Crystal	Space group	System	Functional	Remark	Electronic DOS in a window of about ±0.4 eV centered on the Fermi energy [states/eV per atom]
In₂CaSi₂	P4mm	-	WC	doubtful	0.199
W₂NbS₆	Cm	-	GFN1-xTB (tight binding)	-	0.474
CoNi3Si8	Pm-3m	-	PW91	-	0.219
GaAl3As4	P2/m	-	PBE+D3(BJ)	-	0.320
NiCo₃GeSi₃	R3	Ga replacing Ge, 1 in 4	DFT-PBEsol	-	0.327
YRu2Si2	I4/mmm	neutral Ru interstitial, 25-atom cell	DFT-PBEsol	-	0.512
CuSnO₂	P4mm	-	optB88-vdW	doubtful	0.428
WMo3N4	P-6m2	-	DFT-PBE	-	0.381
HfTi₂CN₂	P3m1	neutral vacancy on the N sublattice (next to 3 Hf and 3 Ti), under +2.4% of biaxial strain in the (0001) plane, 24-atom cell	DFT-PBE	-	0.335
TiGeSb	P4/nmm	-	DFT-PBE	-	0.449
ordered Hf₀.₅Zr₀.₅Se₂	R-3m	-	DFT-PBEsol	-	0.362
ordered NiGe₀.₁₂₅Si₀.₈₇₅	Cm	-	DFT (LDA)	-	0.294
InHgPt	P4₂/mmc	Au replacing Pt, 25% Au	DFT (r2SCAN)	doubtful: the k-mesh, or the interpolation on it, may be too coarse	0.364
ordered Sn₁.₅Si₁.₅Ge₂C	Pmm2	As replacing Ge (site 4 of 4), 12.5% As	PBE+D3(BJ)	-	0.156
W4Ge3Si5	Amm2	Sn substituting for Ge (site 2 of 3), 1 in 6	r2SCAN+SOC	-	0.156
HfSTe	P3m1	neutral S vacancy, 27-atom cell	DFT (LDA)	doubtful	0.374